DFT results

We ran r2SCAN+U on Ca2MnVO6 (12-1) (P2_1/m) (half a layer of O termination above half a layer of O and O, from the bulk band edges) and found that its ionisation energy is 5.88 eV.